amorphous SiO2 with 4.1 Si-CH3 groups/nm², reaction aniline → NHPh* + H* (by N-H scission, opening one of the surface's Si-O bonds), 1.45 nm² cell, gas at 10 Pa by transition-state theory on optB88-vdW//r2SCAN+rVV10 (remark: r2SCAN+rVV10 missed its lab check on sticking probabilities; may include the release of crowding strain; one patch of a glass that a learned potential made; the product can fall back, so it assumes a further step that takes 1 s; the saddle covers only part of the step; the slab may have a lower form) => base-10 logarithm of the per-site net rate in s⁻¹ at 150 °C, assuming no competing reactions -9.4, base-10 logarithm of the per-site net rate in s⁻¹ at 250 °C, assuming no competing reactions -10.2, base-10 logarithm of the per-site net rate in s⁻¹ at 350 °C, assuming no competing reactions -10.8, base-10 logarithm of the per-site net rate in s⁻¹ at 450 °C, assuming no competing reactions -11.2